First-principles data

Calculations on Zr substituting for Al at the (112)[1-10] symmetric tilt grain boundary in θ-CuAl2 (one solute atom per 0.83 nm²) with RPBE (remark: not checked against measurements; the fracture surfaces are metastable) yield a Rice-Wang change in the work of separation per solute atom (negative if embrittling) (solute left where the cleavage finds it) of 1.62 eV.
Calculations on the gas-phase ligand exchange MoO2F2 + Al(N(CH3)2)3 → MoO2(N(CH3)2)F + Al(N(CH3)2)2F with ωB97X-D3(BJ) yield a reaction entropy at 298 K and 1 bar of 24.4 J/(mol K) and a zero-point contribution to the reaction enthalpy of 0.9 kJ/mol.
With PBE0-D3(BJ)//ωB97X-D3(BJ), we obtain for the reactant complex of the gas-phase ligand exchange HfH3F + AlH3 → HfH4 + AlH2F (singlet) (remark: not checked against measurements) an enthalpy at 298 K relative to the separated reactants of -181.1 kJ/mol.
With RPBE//rev-vdW-DF2, we obtain for the Langmuir–Hinshelwood reaction of Ir(acac)2 with atomic oxygen to give Ir(CH3C(O)CHC(CH2)O)(acac)* and OH* on the Ir(100) facet (acac: acetylacetonate) (remark: this method puts whole depositions too far uphill) a reaction energy (each species adsorbed separately) of -0.47 eV.
Calculations on [VO(C5H7O2)(H2O)3]+ (solvent: water) (distorted octahedral, doublet, ligand bound by 2 carbonyl O; ligand, in any protonation state: acetylacetonate) with B3LYP-D4/C-PCM with no outer waters yield a highest harmonic wavenumber of 3832 cm-1.
With optB88-vdW//rev-vdW-DF2, we obtain for the reaction MoH2Cp2* → MoH2(cyclo[CCHCHCHCH])(Cp)* + H* on Si-terminated tetragonal MoSi2(112) precovered with 4.8 I per nm² (1.65 nm² cell) (remark: the same calculation in rev-vdW-DF2 missed its lab check on clean surfaces' barriers; the surface itself rearranges; the layer rearranges into a higher form than its reference, and a lower one may exist) an activation barrier from the adsorbed reactant of 0.98 eV and an energy of the transition state less that on the clean surface, both relative to the gas of 0.20 eV.
With r²SCAN, we obtain for a gallium–antimony divacancy (V_Ga–V_Sb) in GaSb (in its lowest form at each charge) (remark: not checked against measurements) a relaxation volume (charge -2, Fermi level at the valence band top) of -36.6 Å³, a relaxation volume (charge -2, Fermi level at the conduction band bottom) of -81.8 Å³, a slope of the formation energy with tensile biaxial strain in the (001) plane (charge -2, Fermi level at the valence band top, minimum over orientations) of 107 meV/%, a slope of the formation energy with tensile biaxial strain in the (001) plane (charge -2, Fermi level at the valence band top, maximum over orientations) of 207 meV/%, a slope of the formation energy with tensile strain under uniaxial stress along [110] (charge -2, Fermi level at the valence band top, minimum over orientations) of 46 meV/% and a slope of the formation energy with tensile strain under uniaxial stress along [110] (charge -2, Fermi level at the valence band top, maximum over orientations) of 154 meV/%.
With r²SCAN, we obtain for Zr on Ta's site in amorphous Ta50Si20N30 (mean over sites) (remark: not checked against measurements; a learned potential made the glass; some hops end in hardly any well; sites were chosen for an easy hop of the host's atom) a barrier to hop into a neighbouring Ta vacancy of 1.38 eV.
Calculations on the recoil ejection of AlCl2 from the surface of clean Al(111) + 10.9 Cl/nm² (kick along the outward normal to the group AlCl2 as a whole, which has 2 Al-Cl bonds to the surface and whose Al lies 1.96 Å below the highest atom, 0.83 nm² cell at 0 K) with r²SCAN (remark: this method missed its lab check on differences between elements' cohesive energies) yield a frozen-atom removal energy (to take neutral AlCl2 far away with every atom frozen) of 3.63 eV.
With r²SCAN, we obtain for a two-dimensional HfOCl2 monolayer with the NbOI2-type lattice (relaxed from a polar start) (remark: not checked against measurements; it has no polar well) a calculated band gap of 3.04 eV.
With HSE06-D3(BJ)//r2SCAN+rVV10, we obtain for the ligand transfer F* + Hacac → acac* + HF, which hands acac to the added Hf atom (originally bonded to 6 F) on HfF4 (100) with one HfF4 unit added (1.52 nm² cell) (remark: r2SCAN+rVV10 missed its lab check on barriers; a higher saddle may lie on the way; a lower path may exist) an activation barrier (from the adsorbed state) of 1.68 eV, a transition-state energy (relative to the separated reactants) of -0.20 eV and a reverse barrier (from an intermediate) of 1.36 eV.
Calculations on H_O-doped Zn2SnO4 (P4122) at 1.56% O-site occupancy, 7.7×10²⁰ cm⁻³ (periodic array of neutral dopants, site beside 3 Zn and 1 Sn, at the undoped r2SCAN lattice, site symmetry 1, no spin-orbit coupling) with LAK on r2SCAN geometries (remark: not checked against measurements) yield a Fermi level above the conduction band edge (undoped host with as many electrons in rigid bands) of 0.945 eV and a density of states at the Fermi level (undoped host with as many electrons in rigid bands) of 1.5e+21 per eV per cm³.
With transition-state theory on r2SCAN+rVV10, we obtain for the reaction Si-N + HCl → Si-Cl + H-N of one molecule with one Si-N bond in amorphous Si2N2O (at one 1.72 Å bond picked for a low transition state, with the attacked Si bonded to 1 O and 3 N, and the leaving N to 3 Si at angles of 87° and 122° to the bond) (remark: not checked against measurements; a learned potential made the glass; may be several orders of magnitude too high; the highest of 2 saddles; the attacked bond doesn't fully break; no tunnelling or back reaction) a log10 of the rate constant in s⁻¹ (once the molecule is beside the bond, 25 °C) of 12.0 and a log10 of the rate per bond in s⁻¹ (in equilibrium with the gas at 1 bar, 25 °C) of -0.9.
With HSE06, we obtain for palladium replacing aluminum in AlN (net spin 1 μB at charge -2 and 0 μB at charge -3) a mass-weighted displacement ΔQ between the charge states (-2/-3) of 4.14 amu^½ Å and a largest displacement of an atom between the charge states (-2/-3) of 0.35 Å.
Calculations on the reaction Ni(Me-amd)2* → Ni(CH3NC(CH3)NCH2)(Me-amd)* + H* on Ni/Si-terminated NiSi(111) precovered with 3.9 CH3 per nm² (1.54 nm² cell, Me-amd: N,N'-dimethylacetamidinate) with harmonic transition-state theory on rev-vdW-DF2 (remark: this method missed its lab check on clean surfaces' barriers; the layer rearranges into a higher form than its reference, and a lower one may exist; may be too fast, as any rise to the separated fragments isn't counted) yield a log10 of the forward rate constant in s⁻¹ (200 °C) of 3.7, a log10 of the forward rate constant in s⁻¹ (300 °C) of 5.2, a log10 of the forward rate constant in s⁻¹ (400 °C) of 6.3 and a log10 of the reaction probability per collision from the gas (300 °C, if the layer doesn't block it) of 0.0.
With TASK, we obtain for O interstitial near the o-Hf0.5Zr0.5O2(100)/a-SiO2 interface (1.2 Å into the amorphous SiO2 from interface 1, bonded to 1 O + 1 Si at charge +2, bonded to 1 Hf + 1 Si at charge -2) (remark: one site in one model; one charge is only metastable; includes a wider rearrangement of the stack; the defect moves or rebonds away from this site; its depth differs with its charge; the same calculation in HSE06 missed its lab check) a transition level above valence band of orthorhombic Hf0.5Zr0.5O2 (+2/+1) of -0.76 eV.
Calculations on Pt on La's site in hexagonal La2O3 in P-3m1 with HSE06 (remark: spin-orbit coupling matters here, and is left out; less sure for a partly filled d or f shell; r2SCAN misplaces the host's 4f levels; the host's gap may be too narrow) yield a transition level above valence band (+4/+1) of 0.88 eV, a transition level below conduction band (+4/+1) of 4.35 eV, a transition level above valence band (+1/-1) of 1.72 eV, a transition level below conduction band (+1/-1) of 3.51 eV, a transition level above valence band (-1/-3) of 3.34 eV and a transition level below conduction band (-1/-3) of 1.89 eV.
Calculations on a Ge dangling bond (backed by two Ge and one O) near the interface of GeO2 on Ge(001) (0.9 Å into the Ge from interface 1, total charge 0, reaction: Ge• + HF → Ge-F + H) with r²SCAN (remark: one path at one site in one model; an end point may not be fully relaxed; the path dips below its end; not checked against measurements) yield an energy of the final state relative to the neutral dangling bond alone and HF in the gas of 1.26 eV.
With harmonic transition-state theory on RPBE//rev-vdW-DF2, we obtain for the reaction Mo(cyclo[CCHCHCHCH])(Cp)* → Mo(Cp)* + cyclo[CCHCHCHCH]* on Mo(321) (remark: an adsorbate's ring lies on the surface, and has nearly left its metal) a log10 of the forward rate constant in s⁻¹ (200 °C) of 10.0, a log10 of the forward rate constant in s⁻¹ (300 °C) of 10.5 and a log10 of the forward rate constant in s⁻¹ (400 °C) of 10.9.
Calculations on randomly placed Ni atoms on Ru sites in RuAl in Pm-3m (2.8 per 100 lattice sites, or 6% of the Ru sites) with PBEsol yield a root-mean-square displacement of the atoms from their lattice sites of 0.02 Å and a largest principal strain against the perfect crystal at equal volume (in any cell, uncertain by up to 2 points) of 0.1 %.
With PBEsol ΔSCF on r2SCAN+rVV10 geometries, we obtain for a surface Hf atom (bonded to 3 O and 4 F, and to O of the adsorbate; 2.1 Å below the adsorbate-free surface's top heavy atom) beside intact adsorbed acetone on monoclinic HfO2 (-111) surface after fluorination (18.3 × 10¹⁴ F atoms/cm²) (coverage 0.76 per nm²) (remark: its lab check passed, but had no case like this; the surface is metastable, as it has a lower form; its calibration, in a metal, may not carry over; a bond of the surface opens; less sure for a transition metal in a compound) a core-level Hf 4f7/2 binding energy (from the vacuum level of the adsorbate-free surface, calibrated to one measured line) of 24.23 eV.
With G0W0@ωB97X-D3(BJ)//ωB97X-D3(BJ), we obtain for gaseous MoO2(Me-amd)2 (name: bis(N,N'-dimethylacetamidinato)dioxomolybdenum) (remark: not checked against measurements) a binding energy of occupied level 19 (counted from the highest, with levels of like energy grouped) of 15.7 eV, a binding energy of occupied level 20 (counted from the highest, with levels of like energy grouped) of 16.4 eV, a binding energy of occupied level 21 (counted from the highest, with levels of like energy grouped) of 16.5 eV, a binding energy of occupied level 22 (counted from the highest, with levels of like energy grouped) of 17.5 eV, a binding energy of occupied level 23 (counted from the highest, with levels of like energy grouped) of 21.2 eV and a binding energy of occupied level 24 (counted from the highest, with levels of like energy grouped) of 23.1 eV.
Calculations on an O atom (bonded to 3 In at 2.08 to 2.17 Å) in amorphous In-Zn oxide (In:Zn = 2:1) (defect-free, quenched sample 7) with HSE06 on r2SCAN geometries (remark: such values missed their lab check; a learned potential made the glass) yield a quadrupole coupling C_Q of ¹⁷O of 5.82 MHz.
With RPBE//r2SCAN+rVV10, we obtain for the etch step *OH + *OH → *O + H2O(g) (H2O forming from OH and a neighbouring OH; once the site has reacted with 2 HCl) on (110)-oriented IrO2 with a clean surface (1.20 nm² cell) (remark: not checked against measurements; a better way to the gas may need less; a structure isn't fully relaxed; its electronic state is in doubt; the initial surface may have a lower form) an overall barrier (largest rise from any state to a later one, desorption included) of 2.58 eV.